Q: What does rev-vdW-DF2 give for a two-dimensional crystal of HfSSe?
A: The theoretical band gap is 0.83 eV.

Q: What does HSE give for tetragonal ordered InAs0.5P0.5 (space group P4/mmm) (1/1 SL)?
A: The density of states within about 0.4 eV of the Fermi level is 0.404 states/eV per atom.

Task: estimate the rev-vdW-DF2 result for monoclinic ordered SnSe0.5S0.5 (space group Pm) (3/3 SL).
Answer: electron effective mass 0.30 m_e

Q: What does r²SCAN give for tetragonal PbZnSbF (space group P4/nmm)?
A: The formation energy is -0.95 eV/atom.

Q: What does MACE-MPA-0 (machine-learned potential) give for TaNbCr3Co (space group P2/c) (2 + 2 superlattice)?
A: The formation energy is -0.10 eV/atom.

Q: What does HSE give for tetragonal EuFCl (space group P4/nmm)?
A: The largest spin moment on one atom is 6.725 μB.

Q: What does HSE03 give for a two-dimensional crystal of neptunyl fluoride (2L, parallel orientation, O eclipsing O)?
A: The magnetic moment is 0.20 μB/atom.

Q: What does r²SCAN give for tetragonal BaCaAg4Ge4 (space group P4/mmm) (1/1 SL)?
A: The theoretical band gap is 0.00 eV.